PBEsol run on AlBNSb (R3m), (11-20) surface, 6.8 Å film finished: mean distance to the nearest neighbour = 1.774 Å, distance between the film's outermost nuclei = 6.215 Å, shortest distance between two atoms = 1.422 Å
LDA run on AlCu (R-3m), (11-20) surface, 5.6 Å film finished: density of states within about 0.2 eV of the Fermi level = 0.377 states/eV per atom